DFT results

## monoclinic BaLa5Sb6 (space group #12), hafnium replacing lanthanum (site 3 of 3), 1 in 15
r²SCAN results
a: 8.079 angstrom
unit cell dimension b: 14.01 angstrom
length of lattice vector c: 8.073 angstrom
⟨d_NN⟩ (dopant site, 6-fold coordination): 3.036 angstrom
relative change in volume per atom: -1.949 %

## hexagonal Mg2LaZn3 (space group #191), copper replacing magnesium, 1 in 12
vdW-DF-C09 results
remark: doubtful: it includes the strain energy of another functional's geometry
substitution energy E_sub: -0.26 eV

## (101)-oriented tetragonal PtTe surface (space group #131), 10.2 Å film
GGA-PBEsol results
work function: 4.98 eV

## Au6Ag15Zn10Ni2 (space group P1), far pair
r²SCAN results
remark: doubtful
pair association energy (negative favors association): 0.059 eV

## orthorhombic sodium monouranate (Na2UO4) (space group #55), (100) slab, 8.5 Å film
r2SCAN+D3(BJ) results
VBM depth below vacuum: 6.00 eV

## monoclinic ordered In0.5Ga0.5NbO4 (space group #3)
LDA results
calculated electronic band gap: 3.09 eV

## tetragonal MnFe2Co9 (space group #123), nickel replacing iron, 25% Ni
r2SCAN-L results
density of states within about 0.4 eV of the Fermi energy: 0.944 states/eV per atom
spin polarization near the Fermi level: -63.11 %
net spin magnetisation per cell: 45.96 Bohr magnetons
largest local spin magnetic moment μ_spin: 3.360 Bohr magnetons

## triclinic ordered PbSn4Se2.5Te2.5 (space group #1)
mTASK results
calculated largest energy gap near the Fermi level: 0.637 eV
calculated electronic gap between occupied and empty levels: 0.637 eV

## tetragonal ordered Sr0.5Ca0.5Bi3 (space group #123), barium replacing strontium, 1 in 4
HSE results
remark: doubtful
density of states within about 0.4 eV of the Fermi energy: 0.478 states/eV per atom

## ZrMo4, slab model of the (100) surface, about 7 Å thick ({210} on the underlying cubic axes), with W for the outermost Mo
HSE12s+SOC results
calculated electronic band gap: 0.00 eV

## rhombohedral KCdN3O6 (space group #146), neutral missing nitrogen atom, 33-atom cell, from the pure elements
r2SCAN+D3(BJ) results
ΔE_f: 1.39 eV

## Ga2S2Te (space group I41md), P substituting for Ga, 1 in 12
vdW-DF2 results
remark: doubtful: it includes the strain energy of another functional's geometry
substitution energy E_sub: 2.30 eV

## Ti9In3O2 (space group P-3m1)
r²SCAN results
a: 5.883 angstrom
length of lattice vector c: 7.257 angstrom

## trigonal Ti2Ru2NiAl (space group #156), neutral missing ruthenium atom (next to 3 Al, 3 Ni, 3 Ru and 5 Ti), 36-atom cell, from the pure elements
HSE results
remark: doubtful: it includes the strain energy of another functional's geometry
ΔE_f: 1.82 eV

## tetragonal Mg3VRh4 (space group #123)
GGA-PBEsol results
atomic volume: 14.3 Å3/atom

## tetragonal MoSn5 (space group #140)
GGA-PBEsol results
formation enthalpy: -0.04 eV/atom

## KNa2BO3 (space group Pmmn), Sr substituting for Na, 1 in 8
LDA results
remark: doubtful: it includes the strain energy of another functional's geometry
substitution energy E_sub: 0.42 eV

## ZrAuGe2 (space group P4/nmm)
GGA-PBEsol results
remark: without LO-TO splitting
maximum zone-center phonon frequency (no LO-TO splitting): 219 1/cm

## orthorhombic bismuth tetroxide (BiO2) (space group #52), tin replacing bismuth (site 1 of 2), 1 in 16
SCAN+rVV10 results
remark: doubtful: it includes the strain energy of another functional's geometry
substitution energy E_sub: -0.18 eV

## Ta3W2Mo (space group Cmmm), (010) surface, 13.6 Å film
HSE results
work function: 4.83 eV

## orthorhombic BaAl4O7 (space group #31), gallium replacing aluminum (site 2 of 2), 12.5% Ga
r²SCAN results
a: 12.88 angstrom
unit cell dimension b: 5.153 angstrom
length of lattice vector c: 4.920 angstrom
⟨d_NN⟩ (dopant site, 4-fold coordination): 1.850 angstrom
relative change in volume per atom: 0.920 %

## PtAu4Ag (space group Cmc21), (010) surface, 14.8 Å film
r²SCAN results
mean nearest-neighbour distance: 2.827 angstrom
minimum nearest-neighbour distance: 2.782 angstrom

## Zr5Rh4Cu (space group P4/mmm), (110) surface, 4.6 Å film
AM05 results
remark: doubtful: it includes the strain energy of another functional's geometry
E_surf: 1.75 J m⁻²

## Bi3Sb2Te2 (space group C2/m), (100) surface, 7.2 Å film
PET-MAD-S 1.6 (machine-learned potential) results
E_surf: 0.15 J m⁻²

## orthorhombic GaAlNAs (space group #17), antimony replacing arsenic, 1 in 8
r²SCAN results
a: 5.051 angstrom
unit cell dimension b: 5.087 angstrom
length of lattice vector c: 5.086 angstrom
⟨d_NN⟩ (dopant site, 4-fold coordination): 2.511 angstrom
relative change in volume per atom: 1.760 %

## Ta2Co3 (space group Fdd2)
PET-OMat-S (machine-learned potential) results
formation enthalpy: -0.20 eV/atom

## monoclinic Hf3SnSe8 (space group #10)
HISS results
calculated electronic band gap: 0.82 eV

## BaFeP (space group P4/nmm)
TM results
remark: doubtful: it includes the strain energy of another functional's geometry
formation enthalpy: -0.75 eV/atom

## (100)-oriented orthorhombic Sr2Cu3O5 surface (space group #65), 3.9 Å film
HISS results
density of states within about 0.2 eV of the Fermi energy: 0.329 states/eV per atom

## Pt5Zn3 (space group Cmmm), Hg substituting for Zn (next to 8 Pt and 4 Zn), 16.7% Hg
HSE results
density of states within about 0.4 eV of the Fermi energy: 0.411 states/eV per atom

## orthorhombic strontium zinc oxide (SrZnO2) (space group #33)
GGA-PBEsol results
lowest q = 0 optical phonon frequency ν_opt (minus sign if imaginary): 58.00 1/cm

## (010)-oriented orthorhombic ordered Cd0.2Hg0.6Zn0.2Se surface (space group #44), 8.5 Å film
GGA-PBEsol results
calculated electronic band gap: 0.77 eV